DFT results

amorphous indium gallium oxide (1:1 In:Ga) with one O replaced by Cl, site: O, original bonds: O–Ga 1.88 Å, O–Ga 1.90 Å, O–In 2.18 Å by HSE06 (remark: a learned potential made the glass; not checked against measurements; one site in one model; may include the glass's own relaxation) → E<sub>CBM</sub> - E(1+/1-) -0.80 eV
vacancy of B beside a vacancy of N in free-standing monolayer h-BN by rev-vdW-DF2 (remark: the conduction band edge is a weakly bound state; such values missed their lab check) → donor ionization energy (1+/0) 5.57 eV, E<sub>CBM</sub> - E(0/1-) 2.18 eV